First-principles data

With r2SCAN+rVV10, we obtain for TiOF₂ [C222₁, no. 20] an electron mass (along a) of 6.2 m_e, an electron mass (along c) of 7.1 m_e and an electron mass (along b) of 24 m_e.
With r2SCAN+rVV10, we obtain for Cs2Li2PuS4 [C2/m] an electron mass (along b) of 4.1 m_e, an electron mass (at 23° from c) of 41 m_e and an electron mass (at 10° from [101]) of 44 m_e.
Calculations on CsCdCmSe3 [Cmcm] with r2SCAN+rVV10 yield an electron mass (along a) of 1.6 m_e, an electron mass (along c) of 1.9 m_e and an electron mass (along b) of 3.5 m_e.
Calculations on C8H16CdCl4N6 [P-1] with r2SCAN+rVV10 yield an electron mass (at 3° from a) of 16 m_e.